Within rev-vdW-DF2, the reaction Al(CH3CH(CH2)CH3)Cl* → AlCl* + CH3CH(CH2)CH3* on Al/Ir-terminated IrAl(110) (remark: this method puts whole depositions too far uphill) is found to have a reaction energy (each species adsorbed separately) of -0.21 eV.
the dissociation of adsorbed SiF2I into adsorbed SiF2 and adsorbed I on the Ru/Si-terminated (110) surface of CsCl-type RuSi was studied in optB88-vdW//rev-vdW-DF2 (remark: not checked against measurements), where its reaction energy (each species adsorbed separately) equals -0.05 eV.
the reaction cyclo[C(CH(CH2)2)CCHC(CH3)(O)CCH]* + O* → cyclo[C(CH(CH)(CH2))CCHC(CH3)(O)CCH]* + OH* on Ru(10-15) was studied in rev-vdW-DF2 (remark: not checked against measurements), where its reaction energy (each species adsorbed separately) equals 0.01 eV.
Within optB88-vdW//rev-vdW-DF2, the reaction cyclo[C(O)CCCHCHCHCHCH]* → CCCHCHCHCHCHCO* on Cu(111) (remark: not checked against measurements) is found to have a reaction energy (each species adsorbed separately) of 0.23 eV.
Within RPBE//r2SCAN+rVV10, the reaction C5H5* + H* → CpH (ligand's removal by adsorbed hydrogen; following CpH → C5H5* + H*) on bare Mo(110) (1.12 nm² cell) (remark: not checked against measurements) is found to have a reaction energy (to the separated products) of 1.75 eV, a reaction energy (to the adsorbed products, before desorption) of 0.75 eV and a desorption energy of the gaseous product of 1.00 eV.
Within optB88-vdW//rev-vdW-DF2, the surface reaction Co(CH2CHCH2)(ads) + H(ads) → Co(ads) + CH3CHCH2(ads) on CoAl(110), Al/Co-terminated (remark: this method puts whole depositions too far uphill; the program warned about an electronic state) is found to have a reaction energy (each species adsorbed separately) of 0.25 eV.
Within rev-vdW-DF2//r2SCAN+rVV10, the reaction [C2H3O2]* + MoOF4 → F* + [C2H3O2]MoOF3 at a full inhibitor layer of acetic acid (bound by AcOH + OH* → C2H3O2* + H2O; 3.4 per nm²), less one molecule per cell, on a-SiO2 slab with 4.1 surface OH per nm² (A = 1.45 nm² per cell) (remark: not checked against measurements; one patch of a glass that a learned potential made; the slab has a lower form) is found to have a reaction energy (from the separated reactants to the adsorbed products) of -0.87 eV and a reaction energy (from the separated reactants to the separated products) of -0.20 eV.
the reaction SiBrCl2* → SiBrCl* + Cl* on Si-terminated C54-TiSi2(111) was studied in rev-vdW-DF2 (remark: not checked against measurements), where its reaction energy (each species adsorbed separately) equals 0.08 eV.